First-principles data

| Formula | Case | Theory | Remark | Result |
|---|---|---|---|---|
| a-HfO2 with 6.7 F/nm² | aniline adsorbed, 1.19 nm² surface unit cell | transition-state theory on optB88-vdW//r2SCAN+rVV10 | not checked against measurements; includes a rearrangement of the surface; one patch of a glass that a learned potential made; the slab has a lower form | Arrhenius activation energy for molecular desorption (250 °C) 1.37 eV; log10 of the rate constant for non-dissociative desorption in s⁻¹ at 150 °C 1.2; log10 of the rate constant for non-dissociative desorption in s⁻¹ at 250 °C 4.3; log10 of the rate constant for non-dissociative desorption in s⁻¹ at 350 °C 6.4; log10 of the rate constant for non-dissociative desorption in s⁻¹ at 450 °C 7.9 |
| bare W(110) | tetrakis(dimethylamido)hafnium adsorbed on a full inhibitor layer of chlorotrimethylsilane (bound by SiMe3Cl → SiC3H9* + Cl*; 2.0 per nm²), less one molecule per cell,, 1.48 nm² cell | transition-state theory on rev-vdW-DF2//r2SCAN+rVV10 | not checked against measurements; the inhibitors move aside, over an unknown barrier; with estimated vibrations | Arrhenius activation energy for molecular desorption (250 °C) 2.08 eV; log10 of the rate constant for non-dissociative desorption in s⁻¹ at 150 °C -1.1; log10 of the rate constant for non-dissociative desorption in s⁻¹ at 250 °C 3.6; log10 of the rate constant for non-dissociative desorption in s⁻¹ at 350 °C 6.8 |
| methylated amorphous SiO2 (a model of SiOCH), with 2.8 Si-CH3 and 1.4 OH per nm² | hexafluoroacetylacetone (enol) adsorbed, 1.45 nm² cell | transition-state theory on ωB97M-V//r2SCAN+rVV10 | not checked against measurements; one patch of a glass that a learned potential made; the slab may have a lower form | Arrhenius activation energy for molecular desorption (250 °C) 0.76 eV; log10 of the rate constant for non-dissociative desorption in s⁻¹ at 150 °C 9.1; log10 of the rate constant for non-dissociative desorption in s⁻¹ at 250 °C 10.8; log10 of the rate constant for non-dissociative desorption in s⁻¹ at 350 °C 12.0; log10 of the rate constant for non-dissociative desorption in s⁻¹ at 450 °C 12.8 |
| amorphous Si3N4, surface groups: 4.3 NH2/nm² + 4.3 NH/nm² | p-toluidine adsorbed, 1.16 nm² surface unit cell | transition-state theory on rev-vdW-DF2//r2SCAN+rVV10 | not checked against measurements; one patch of a glass that a learned potential made; the slab has a lower form | Arrhenius activation energy for molecular desorption (250 °C) 0.71 eV; log10 of the rate constant for non-dissociative desorption in s⁻¹ at 150 °C 9.5; log10 of the rate constant for non-dissociative desorption in s⁻¹ at 250 °C 11.1; log10 of the rate constant for non-dissociative desorption in s⁻¹ at 350 °C 12.2; log10 of the rate constant for non-dissociative desorption in s⁻¹ at 450 °C 13.0 |
| amorphous Al2O3 surface with an OH density of 7.2 nm⁻² | MoCl5 adsorbed on a full inhibitor layer of pyrrole (bound by pyrrole + OH* → C4H4N* + H2O; 2.7 per nm²), less one molecule per cell,, 1.11 nm² surface unit cell | transition-state theory on r2SCAN+rVV10 | not checked against measurements; one patch of a glass that a learned potential made; the slab has a lower form; with estimated vibrations | Arrhenius activation energy for molecular desorption (400 °C) 1.78 eV; log10(A_des / s⁻¹) for molecular desorption at 400 °C 17.7; log10 of the rate constant for non-dissociative desorption in s⁻¹ at 250 °C 0.5; log10 of the rate constant for non-dissociative desorption in s⁻¹ at 400 °C 4.3; log10 of the rate constant for non-dissociative desorption in s⁻¹ at 550 °C 6.8 |
| clean Cu(111) | tetrakis(dimethylamido)hafnium adsorbed on a full inhibitor layer of diethyl sulfide (bound by Et2S → C4H9S* + ½ H2; 2.7 per nm²), 1.48 nm² surface unit cell | transition-state theory on r2SCAN+rVV10 | not checked against measurements; with estimated vibrations | Arrhenius activation energy for molecular desorption (250 °C) 0.65 eV; log10(A_des / s⁻¹) for molecular desorption at 250 °C 19.1; log10 of the rate constant for non-dissociative desorption in s⁻¹ at 150 °C 11.4; log10 of the rate constant for non-dissociative desorption in s⁻¹ at 250 °C 12.9 |